{"compound": "hexagonal BaPt3Ga2", "space_group": "#191", "method": "r2SCAN", "theoretical Eg (with SOC) [eV]": 0.00}
{"compound": "Ba11Cd8Bi14", "space_group": "C2/m", "method": "r2SCAN+rVV10", "theoretical Eg (with SOC) [eV]": 0.00}
{"compound": "Pt3Si", "space_group": "I4/mcm", "method": "r2SCAN", "theoretical Eg (with SOC) [eV]": 0.00}
{"compound": "MgPtCu2", "space_group": "I-4m2", "method": "r2SCAN", "theoretical Eg (with SOC) [eV]": 0.00}
{"compound": "tetragonal Ba2PdZn3Sn4", "space_group": "#115", "method": "r2SCAN", "theoretical Eg (with SOC) [eV]": 0.00}
{"compound": "kagome Fe3Sn2", "space_group": "#166", "method": "r2SCAN", "theoretical Eg (with SOC) [eV]": 0.00}
{"compound": "tetragonal LiCa2Pt4Si3", "space_group": "#115", "method": "r2SCAN", "theoretical Eg (with SOC) [eV]": 0.00}
{"compound": "K4CaZn3F12", "space_group": "Im-3m", "method": "HSE06", "theoretical Eg (with SOC) [eV]": 6.85}
{"compound": "rhombohedral ordered Ba0.5Sr0.5Sn3", "space_group": "#166", "method": "r2SCAN", "theoretical Eg (with SOC) [eV]": 0.00}
{"compound": "tetragonal Ti2CoIr2AuAl2", "space_group": "#115", "method": "r2SCAN", "theoretical Eg (with SOC) [eV]": 0.00}
{"compound": "IrV5Te12", "space_group": "Cm", "method": "r2SCAN+rVV10", "theoretical Eg (with SOC) [eV]": 0.00}
{"compound": "monoclinic BaPtIn", "space_group": "#12", "method": "r2SCAN", "theoretical Eg (with SOC) [eV]": 0.00}
{"compound": "tetragonal Sc2RhAu", "space_group": "#123", "method": "r2SCAN", "theoretical Eg (with SOC) [eV]": 0.00}
{"compound": "triclinic CaMn2Cm2Ti2O12", "space_group": "#1", "method": "HSE06", "theoretical Eg (with SOC) [eV]": 2.55}
{"compound": "hexagonal YFe6Sn6", "space_group": "#191", "method": "r2SCAN", "theoretical Eg (with SOC) [eV]": 0.00}
{"compound": "orthorhombic Mg8Au3Bi2", "space_group": "#65", "method": "r2SCAN", "theoretical Eg (with SOC) [eV]": 0.00}
{"compound": "hexagonal LaRh6Ge3Sb", "space_group": "#187", "method": "HSE06", "theoretical Eg (with SOC) [eV]": 0.00}
{"compound": "monoclinic Ba6Rh2IBr3", "space_group": "#12", "method": "r2SCAN+rVV10", "theoretical Eg (with SOC) [eV]": 0.00}
{"compound": "hexagonal Ta2Mn3Ge", "space_group": "#194", "method": "r2SCAN", "theoretical Eg (with SOC) [eV]": 0.00}
{"compound": "hexagonal PtZn5", "space_group": "#189", "method": "r2SCAN", "theoretical Eg (with SOC) [eV]": 0.00}
{"compound": "orthorhombic LaBi2F11", "space_group": "#72", "method": "r2SCAN", "theoretical Eg (with SOC) [eV]": 0.00}
{"compound": "orthorhombic Ag5AuSn2", "space_group": "#55", "method": "r2SCAN", "theoretical Eg (with SOC) [eV]": 0.00}
{"compound": "tetragonal TlAgTe2", "space_group": "#129", "method": "r2SCAN+rVV10", "theoretical Eg (with SOC) [eV]": 0.00, "experiment": "TlAgTe2 (phase not stated): band gap 0.6 eV"}
{"compound": "monoclinic Y4IrInGe4", "space_group": "#12", "method": "HSE06", "theoretical Eg (with SOC) [eV]": 0.00}